Simulation summary

[ωB97M-V//ωB97X-D3(BJ)] gas-phase dissociation TeH(SiMe3)⁺ → TeH⁺ + SiMe3 (remark: not checked against measurements): dissociation energy at 0 K = 4.11 eV
[ωB97M-V//ωB97X-D3(BJ)] gas-phase dissociation Ta(allyl)Cl4⁺ (rearranged) → TaCl4⁺ + allyl (remark: not checked against measurements): dissociation energy at 0 K = 0.69 eV
[ωB97M-V//ωB97X-D3(BJ)] gas-phase dissociation ZrCp2Cl⁺ → ZrCpCl + Cp⁺ (remark: not checked against measurements): dissociation energy at 0 K = 6.77 eV
[ωB97M-V//ωB97X-D3(BJ)] gas-phase dissociation SiMe3(NHtBu)⁺ → SiMe2(NHtBu)⁺ + CH3 (remark: not checked against measurements): dissociation energy at 0 K = 1.40 eV
[ωB97M-V//ωB97X-D3(BJ)] gas-phase dissociation GaH3(C2H4)⁺ (rearranged) → GaH3 + C2H4⁺ (remark: not checked against measurements): dissociation energy at 0 K = 2.61 eV
[ωB97M-V//ωB97X-D3(BJ)] the gas-phase dissociation SnMe2Cl2⁺ → SnMe2Cl + Cl⁺ (remark: not checked against measurements): dissociation energy at 0 K = 7.27 eV
[ωB97M-V//ωB97X-D3(BJ)] CoI(CO)⁻(g) → Co(CO)⁻(g) + I(g) (remark: not checked against measurements; unsure, as CCSD(T) disagrees; spin-contaminated): dissociation energy at 0 K = 4.58 eV
[ωB97M-V//ωB97X-D3(BJ)] gas-phase dissociation tBuF⁺ → CH3CFCH3 + CH3⁺, parent molecule: tert-butyl fluoride (remark: not checked against measurements): dissociation energy at 0 K = 3.18 eV